DFT results

1. RbInTe2 (I4/mcm), (211) surface: r2SCAN meta-GGA E_surf 0.2 J m-2
2. CoZrP (101) (Pnma), spin-unpolarized: DFT (PBEsol) E_surf 2.3 J m-2
3. PtNi₄U (111) (F4̄3m): r2SCAN meta-GGA E_surf 2.2 J m-2
4. Zn2Al2O5 (R3m), (01-15) surface: r2SCAN meta-GGA E_surf 1.3 J m-2